1. InGaNSb (R3m), (11-20) surface, 7.8 Å film: DFT-PBEsol EA 4.4 eV
2. BiSbSe3 (R3m), ultrathin sheet, number of layers: 2: rev-vdW-DF2 (remark: doubtful) ionization energy 5.6 eV